First-principles data

[hybrid DFT (HSE06)] tetragonal BaTiO3 (P4mm, No. 99), P atom occupying an O lattice site (P_O), on the 1b site with 2 Ti neighbours at a mean 2.05 Å (remark: the perfect host is probably unstable at 0 K; this charge state isn't settled): P–O nearest-neighbour bond length for charge +7 = 1.53 Å, phosphorus displacement from the lattice site in the +7 charge state = 1.46 Å
[hybrid DFT (HSE06)] zircon-type ZrSiO4, P interstitial (P_i) (remark: the guest may have taken a host atom's site): P–O nearest-neighbour bond length for charge +5 = 1.49 Å